First-principles data

amorphous InGaZnO4 of low density (5.53 g/cm³), O atom (neighbours Ga at 1.82 Å (which has 4 O), Ga at 1.89 Å (3 O), In at 2.06 Å (5 O); 3.01 Å from the defect) at an O vacancy (charge 0; the missing O was bonded to 2 In, 1 Ga and 1 Zn; nearest metals Ga at 1.4 Å, Zn at 1.6 Å, In at 2.5 Å, In at 2.9 Å and Ga at 3.1 Å) by DFT (r2SCAN) (remark: not checked against measurements; a learned potential made the glass; with the core hole its sign may differ) → O 1s BE shift (initial state only) vs. mean O BE of the defect-free film 0.46 eV, change in the atom's initial-state O 1s binding energy on introducing the defect -0.39 eV